First-principles data

Compound	Space group	Functional	Remark	Result
AgFe5O8	No. 166	r2SCAN+U	-	largest local moment 3.95 Bohr magnetons; magnetization 0.37 T; energy gain of the FM state over the most stable alternative spin configuration -211 meV per magnetic atom
ZnMnCr4S8	No. 216	DFT (r2SCAN)	-	largest local moment 4.07 Bohr magnetons; magnetization 0.32 T; energy gain of the FM state over the most stable alternative spin configuration -3 meV per magnetic atom
Na4Ni5O10	No. 12	r2SCAN+U	the magnetic order is undecided	largest local moment 1.66 Bohr magnetons; magnetization 0.00 T; energy gain of the FM state over the most stable alternative spin configuration -1 meV per magnetic atom
ZrTaRu2	Fm-3m	DFT (r2SCAN)	the magnetic order is undecided	largest local moment 0.22 Bohr magnetons; magnetization 0.06 T; abs((N_↑ − N_↓)/(N_↑ + N_↓)) at E_F 46 %; energy gain of the FM state over the most stable alternative spin configuration 1 meV per magnetic atom
FeCrTiS4	No. 74	DFT (r2SCAN)	-	largest local moment 3.21 Bohr magnetons; magnetization 0.00 T; abs((N_↑ − N_↓)/(N_↑ + N_↓)) at E_F 100 %; energy gain of the FM state over the most stable alternative spin configuration -36 meV per magnetic atom
Na2FeTeO6	No. 2	DFT (PBE)	-	largest local moment 2.78 Bohr magnetons; magnetization 0.00 T; energy gain of the FM state over the most stable alternative spin configuration -68 meV per magnetic atom
Mg2FeSnO6	No. 146	r2SCAN+U	the magnetic order is undecided	largest local moment 3.93 Bohr magnetons; magnetization 0.44 T; energy gain of the FM state over the most stable alternative spin configuration 0.0 meV per magnetic atom
Lu2CoIrO6	No. 14	r2SCAN+U	-	largest local moment 2.51 Bohr magnetons; magnetization 0.21 T; energy gain of the FM state over the most stable alternative spin configuration 23 meV per magnetic atom